Calculated properties

[r2SCAN+rVV10] slab model of the orthorhombic Pca21 Hf₀.₅Zr₀.₅O₂ (001) surface (free-standing, 5 cation layers), polar axis along c, alternating Hf and Zr planes, clean surfaces labeled by the as-cut polarization (remark: not checked against measurements; the film left that phase as it relaxed, and what it became depends on the search): excess stress per surface in the direction of the 5.04 Å cell edge (positive values tensile) = 0.58 N/m, half the slab's total excess 2D stress perpendicular to the 5.04 Å lattice vector (tensile positive) = 5.43 N/m, absolute excess shear stress per surface along the 5.04 Å lattice vector = 0.66 N/m